Calculated properties

[r2SCAN+rVV10] substrate-free ZrO₂ film with a thickness of 6 cation layers, cut parallel to the (010) plane of the polar Pca21 crystal, polar axis along c, under +1.5% biaxial strain, clean surfaces (remark: not checked against measurements; it may have no barrier to the lower form; only metastable): surface stress along the cell's 5.16 Å edge (positive if tensile) = -2.55 N/m, surface stress perpendicular to the cell's 5.16 Å edge (positive if tensile) = 1.03 N/m, magnitude of the shear surface stress along the cell's 5.16 Å edge = 0.01 N/m
[r2SCAN+rVV10] unsupported 5-cation-layer HfO₂ (100) slab cleaved from the tetragonal P42/nmc phase, clean slab, indexed to a 3.6 × 3.6 × 5.2 Å bulk cell (remark: not checked against measurements): surface stress along the cell's 5.16 Å edge (positive if tensile) = -0.15 N/m, surface stress perpendicular to the cell's 5.16 Å edge (positive if tensile) = 7.50 N/m, magnitude of the shear surface stress along the cell's 5.16 Å edge = 0.02 N/m